reaction Ru(cyclo[C(CH2CH3)CCHCHCH])(dmpd)* → Ru(dmpd)* + cyclo[C(CH2CH3)CCHCHCH]* on Ru(10-15), dmpd: 2,4-dimethylpentadienyl
functional: optB88-vdW//rev-vdW-DF2
remark: the same calculation in rev-vdW-DF2 missed its lab check
activation energy (E_a) relative to the adsorbed reactant state: 0.77 eV

w-AlN, vacancy–O defect pair (V_N–O_N), charge -1, spin 1/2, about Cs symmetry, nucleus: O with 3 Al at 1.81 to 1.89 Å, part of the defect, 2.54 Å from the atom with the most spin
functional: PBEsol on HSE06 geometries
isotropic hyperfine interaction with the oxygen-17 nucleus: 1.90 MHz
¹⁷O anisotropic HFCC A_aniso (A∥ = A_iso + 2A_aniso): -0.25 MHz
e²qQ/h for ¹⁷O: 2.45 MHz
Voronoi atomic spin population ρ: 0.008 electrons